Calculated properties

| compound | space group | functional | result |
|---|---|---|---|
| NaSrGeSe | P-42m | r²SCAN+rVV10 | total magnetic moment per atom 0.0 Bohr magnetons per atom |
| Ga4InO15Sc3TiZn | P21, no. 4 | r2SCAN | volume 11 Å³ per atom |
| MoO6Tl2 | I41/acd, no. 142 | HSE06 | theoretical minimum direct band gap 1.45 eV |
| Bi2Ge5Lu4Mg5O24 | I-42d, no. 122 | r2SCAN | crystal density 6.99 g cm⁻³; atomisation energy per atom 5.56 eV/atom |